DFT results

a free-standing (001) film of 6 cation layers cut from antipolar orthorhombic (Pbca) HfO2 (indexed on a 10.0 × 5.2 × 5.0 Å cell, with 2 H2O taken up on each face per 52 Å² cell) was studied in one-shot HSE06 on r²SCAN+rVV10 orbitals and geometries (remark: the same calculation in r2SCAN+rVV10 missed its lab check), where its surface energy (mean of both faces, relative to the crystal and free H2O at 0 K) equals 0.70 J/m^2 and its reaction energy per H2O taken up by the bare film (negative if exothermic) equals -1.710 eV.
the 4-cation-layer rutile (P42/mnm) TiO2(110) slab in vacuum (2×1 slab model with a 38 Å² cross section, 5 H2O added to each of its two faces) was studied in r²SCAN+rVV10 (remark: this method missed its lab check), where its surface energy (mean of both faces, relative to the crystal and free H2O at 0 K) equals -0.96 J/m^2 and its reaction energy per H2O taken up by the bare film (negative if exothermic) equals -0.857 eV.
a free-standing (010) film of 6 cation layers cut from monoclinic (P21/c) Hf0.5Zr0.5O2 (Hf and Zr in alternate planes, with 2 H2O taken up on each face per 27 Å² cell) was studied in r²SCAN on r²SCAN+rVV10 geometries (remark: the same calculation in r2SCAN+rVV10 missed its lab check), where its surface energy (mean of both faces, relative to the crystal and free H2O at 0 K) equals -0.20 J/m^2 and its reaction energy per H2O taken up by the bare film (negative if exothermic) equals -1.381 eV.
Within PBEsol on r²SCAN+rVV10 geometries, an m-ZrO2 (-101) slab in vacuum (P21/c, 8 cation layers) (H2O coverage of 4 per 35 Å² on each side) (remark: the same calculation in r2SCAN+rVV10 missed its lab check) is found to have a surface energy (mean of both faces, relative to the crystal and free H2O at 0 K) of -0.65 J/m^2 and a reaction energy per H2O taken up by the bare film (negative if exothermic) of -1.101 eV.
a free-standing (100) film of 6 cation layers cut from body-centred tetragonal (P42/mnm) GaN (indexed with a = 5.5 Å, b = 5.5 Å, c = 3.2 Å, (2×1) slab, each surface with 2 adsorbed H2O per 35 Å²) was studied in r²SCAN+rVV10 (remark: this method missed its lab check), where its surface energy (mean of both faces, relative to the crystal and free H2O at 0 K) equals -0.43 J/m^2 and its reaction energy per H2O taken up by the bare film (negative if exothermic) equals -2.086 eV.
The (2 0 1) surface of PdAl intermetallic [P2_13] (outer planes as cut: Al/Pd/Pd/Pd at depths of 0.0/0.2/0.4/0.8 Å) was studied in optB88-vdW//rev-vdW-DF2 (remark: not checked against measurements), where its surface energy (at mid-range chemical potentials) equals 1.91 J/m^2.
Within PBEsol on r²SCAN+rVV10 geometries, an isolated slab of 8 cation layers cleaved from bulk α-Al2O3 (corundum, R-3c) along the (01-12) plane (indexed in a 4.8 × 4.8 × 13.0 Å basis, double-sided H2O adsorption, 1 per side per 24 Å² cell) (remark: the same calculation in r2SCAN+rVV10 missed its lab check) is found to have a surface energy (mean of both faces, relative to the crystal and free H2O at 0 K) of 0.76 J/m^2 and a reaction energy per H2O taken up by the bare film (negative if exothermic) of -1.626 eV.
Within r²SCAN+rVV10, a substrate-free cubic CeO2 film (Fm-3m fluorite phase, (100) orientation, 3 cation layers) (zero adsorbate coverage) (remark: not checked against measurements) is found to have a surface energy (mean of both faces) of 1.83 J/m^2, an energy relative to the bulk cubic (fluorite, Fm-3m) phase of 1124.0 meV per cation and an abs. face-to-face vacuum-level offset of 0.00 eV.
Within LDA on r²SCAN+rVV10 geometries, an isolated slab of 10 cation layers cleaved from bulk α-Ga2O3 (corundum, R-3c) along the (01-12) plane (clean slab, indexed to a 5.0 × 5.0 × 13.4 Å bulk cell) (remark: not checked against measurements) is found to have a surface energy (mean of both faces) of 1.60 J/m^2, an energy relative to the bulk β (C2/m) phase of 258.9 meV per cation, an energy of the crystal that it was cut from relative to the bulk β (C2/m) phase of -6.1 meV per cation and an abs. face-to-face vacuum-level offset of 0.00 eV.